Simulation summary

With r²SCAN+rVV10, we obtain for the reaction SnCl3* → SnCl2* + Cl* (decomposition of an adsorbed fragment; the group's Cl moves to a surface Ge atom that is bonded to its site, and its Sn atom bonds to a surface Ge atom that is bonded to its site) at neighbouring atoms of two dimers in one row (Ge-SnCl3 and Ge-Cl) on clean Ge(001)-(2×1) apart from the reaction site (2.56 nm² cell) (remark: the reference surface relaxed to a lower form; the saddle covers only part of the step; the saddle may be that of another motion; the surface rearranged as it relaxed) a TS distance between the Cl and Ge atoms that become bonded of 5.31 Å, a TS distance between the Sn and Ge atoms that become bonded of 4.99 Å, a R(Sn-Cl) in the transition-state geometry, bond broken of 2.38 Å and a lower-bound estimate of the transition structure's imaginary frequency of 24 cm-1. With r²SCAN+rVV10, we obtain for the reaction SiHCl* → SiH* + Cl* (decomposition of an adsorbed fragment; the group's Cl moves to a surface Ge atom that is three or more bonds from its site) bridging neighbouring atoms of two dimers in one row (Ge and Ge) on otherwise clean silicon (001)-(2×1) surface whose top atomic layer is germanium (2.36 nm² cell) a TS distance between the Cl and Ge atoms that become bonded of 2.31 Å, a R(Si-Cl) in the transition-state geometry, bond broken of 3.16 Å and a lower-bound estimate of the transition structure's imaginary frequency of 75 cm-1.